Simulation summary

compound & symmetry & method & result \\
\hline
Y$_3$MnTe & P2$_1$/m & r2SCAN+rVV10 & shortest Mn–Mn distance 2.45 Å; nearest-neighbour Y–Mn distance 3.01 Å; nearest-neighbour Y–Te distance 3.15 Å \\
Sr$_3$CuIn$_3$ & C2/m & r2SCAN & calculated electronic band gap 0.00 eV \\
TiCu$_4$ZnIn$_2$ & P4/mmm & r2SCAN & plasma frequency 3.90 eV; root mean square (RMS) electron velocity on the Fermi surface 5.40 ×10⁵ m/s; ρ$_0$ × λ 18.7 ×10⁻¹⁶ Ω m²; minimum plasma energy ħω_p 3.48 eV; largest principal plasma frequency 4.10 eV; resistivity scaling figure of merit ρλ for the best axis 17.7 ×10⁻¹⁶ Ω m² \\
Mg5In4Sn2 & Pbam & r2SCAN & In 5s PDOS per atom integrated over occupied states 1.4; occupied In 5s band center relative to the Fermi level -5.41 eV; In 5p PDOS per atom integrated over occupied states 2.6; occupied In 5p band center relative to the Fermi level -3.16 eV; Sn 5s PDOS per atom integrated over occupied states 1.6; occupied Sn 5s band center relative to the Fermi level -7.21 eV \\
Tl3NdBi2S6 & C2/m & r2SCAN+rVV10 & V/N 27.1 A^3/atom \\
Y$_2$Si & P$\bar{6}$2m & r2SCAN & G 45.4 GPa; elastic modulus (E) 112 GPa; transverse contraction ratio 0.23; density 4.48 g/cm3; bulk modulus B 69.9 GPa; universal anisotropy index A^U 0.20 \\
CaSn$_2$O$_5$ & P$\bar{1}$ & r2SCAN shifted to the HSE06 gap & photon energy hν at the 1 per micron onset of direct absorption 3.78 eV; calculated optical absorption onset relative to E$_g$ 0.27 eV; photon energy hν at the 10 per micron onset of direct absorption 4.61 eV; coefficient of direct absorption for 589 nm light 0.00 per μm; photovoltaic efficiency limit of a 0.5 μm film from direct optical transitions 0.4 % \\
RaAsH & R3m & r2SCAN+rVV10 & CBM effective mass 0.46 mₑ \\
NiS$_6$F$_2$ & C2/m & r2SCAN+rVV10 & CBM effective mass 5.30 mₑ \\
Ge7Si9 & P1 & r2SCAN & G 63.8 GPa; elastic modulus (E) 153 GPa; transverse contraction ratio 0.20; density 3.73 g/cm3; bulk modulus B 85.9 GPa; universal anisotropy index A^U 0.26 \\
C$_9$H$_{16}$N$_2$O$_4$S & P2$_1$ & r2SCAN+rVV10 & nearest-neighbour H–N distance 1.03 Å; nearest-neighbour C–H distance 1.09 Å; nearest-neighbour C–O distance 1.23 Å; nearest-neighbour C–N distance 1.36 Å; nearest-neighbour O–S distance 1.45 Å \\
Ca3Rh3Ge8 & C2/m & r2SCAN & V/N 18.6 A^3/atom \\
LaThN$_2$ & R$\bar{3}$m & r2SCAN & enthalpy of formation -1.70 eV per atom \\
AcSF & P4/nmm & r2SCAN shifted to the HSE06 gap & photon energy hν at the 1 per micron onset of direct absorption 3.90 eV; calculated optical absorption onset relative to E$_g$ 0.99 eV; photon energy hν at the 10 per micron onset of direct absorption 5.61 eV; coefficient of direct absorption for 589 nm light 0.00 per μm; photovoltaic efficiency limit of a 0.5 μm film from direct optical transitions 0.7 % \\
Ru$_5$PdGa$_6$ & Immm & r2SCAN & N(E$_F$) 0.45 per eV per atom \\
Sr$_3$N$_2$ & R$\bar{3}$ & r2SCAN & plasma frequency 0.29 eV; root mean square (RMS) electron velocity on the Fermi surface 2.01 ×10⁵ m/s; minimum plasma energy ħω_p 0.28 eV; largest principal plasma frequency 0.30 eV \\